compound; symmetry; system; functional; remark; result; experimental value
SrZrAu2; P4/mmm; at the lattice parameters of SrZrPt2; vdW-DF2; -; computed electronic band gap 0.00 eV; -
YLuCo2C2; Fmmm; -; r2SCAN; -; average nearest-neighbor distance around Lu (CN = 4) 2.455 Å; -
Cs2Li2TiTe4; C222; -; PBEsol; doubtful; "mean electronic dielectric constant ε∞ 5.368; long-wavelength index of refraction (isotropic average) 2.317"; -
YbCo2; Fd-3m; (001) plane strained biaxially by +3%, remaining dimensions unchanged; PBEsol; without LO-TO splitting; top zone-centre optical mode 233 1/cm; -
NbCuSn; P6_3/mmc; -; HISS; doubtful: the run may have ended in a false, metastable or unconverged electronic or spin state; lowest zone-centre optic mode frequency (negative when imaginary) -151.7 1/cm; -
Sc3Pd2Ga; P4/mmm; -; LDA; doubtful: it includes the strain energy of another functional's geometry; E_f -0.83 eV per atom; -
CsAlSi; P-6m2; -; PET-MAD-S 1.6 (machine-learned potential); -; "Hill shear modulus 23.99 GPa; polycrystalline Young's modulus (Hill) 58.31 GPa; single-crystal elastic constant C11 98.45 GPa; single-crystal elastic constant C12 29.99 GPa; single-crystal elastic constant C13 4.72 GPa; single-crystal elastic constant C33 54.01 GPa"; -
CsKPdCl4; Pmmm; -; WC; doubtful; electron effective mass 1.38 mₑ; -
AlAsO4; Cmmm; -; vdW-DF-cx; doubtful: it includes the strain energy of another functional's geometry; E_f -1.97 eV per atom; AlAsO4 (P3121): formation enthalpy -1431.1 kJ/mol (298.15 K)
ordered ZnS0.2Se0.8; R3m; -; SevenNet-l3i5+D3(BJ) (machine-learned potential); -; E_f -0.70 eV per atom; -
Ba2TiPdO6; Fm-3m; -; HSE06; -; computed minimum direct band gap 2.100 eV; -
Ti2PdAg; P4/mmm; -; PBEsol; -; V/N 15.6 Å³/atom; -
BaAu2HfSe3S; P1; -; PBEsol; -; E_f -0.99 eV per atom; -
ordered Ba0.5Sr0.5Au2; P6/mmm; -; HSE12; -; mean density of states in a window of roughly ±0.2 eV centred on EF 0.270 states/eV per atom; -
PtSnO; P3m1; -; rVV10; "doubtful; without LO-TO splitting"; top zone-centre optical mode 362 1/cm; -
Pb3CdS4; Pmmm; -; GAM; -; "Hill shear modulus 24.92 GPa; polycrystalline Young's modulus (Hill) 63.81 GPa; Poisson's ratio (Voigt–Reuss–Hill average) 0.280; longitudinal wave velocity of the polycrystalline aggregate 3.513 km s⁻¹; speed of sound (shear waves, polycrystal) 1.942 km s⁻¹; Debye temperature from elastic wave velocities 214.5 K"; -